{"compound": "cubic InNi4Tm", "space_group": "F-43m", "system": "(100) face", "method": "the study of adsorption in BEEF-vdW (on RPBE's structures)", "BEEF-vdW ensemble uncertainty in the O adsorption energy [eV]": 0.15}